Simulation summary

crystal; case; functional; remark; core-level Mo 3d5/2 binding energy (from the Fermi level, calibrated to one measured line) [eV]; core-level Mo 3d5/2 binding-energy shift (relative to the substrate's own line) [eV]
half-monolayer (2×1) phase of O in triply coordinated sites on Mo(110); "surface Mo atom (bonded to 2 O and 10 Mo, and to C of the adsorbate; 1.1 Å below the adsorbate-free surface's top heavy atom) beside reacted AlMe3 (split into C2H6Al (on O) and CH3 (on Mo)), coverage 0.89 per nm²"; RPBE ΔSCF on r²SCAN+rVV10 geometries; "its lab check passed, but had no case like this; other products may be lower"; 228.32; 0.42